First-principles data

When interstitial Ni (Ni_i) in anatase TiO2 (I41/amd, #141) (in the energetically most favorable arrangement on its migration route) is calculated with GGA-PBEsol (remark: a rival form or path lies close; the supercell may bias an open shell's anisotropy; not checked against measurements), the lowest principal value of the elastic dipole (positive if it expands the crystal) (charge +2, Fermi level at the valence band top) is 6.0 eV, the middle principal value of the elastic dipole (positive if it expands the crystal) (charge +2, Fermi level at the valence band top) is 10.9 eV and the highest principal value of the elastic dipole (positive if it expands the crystal) (charge +2, Fermi level at the valence band top) is 11.3 eV.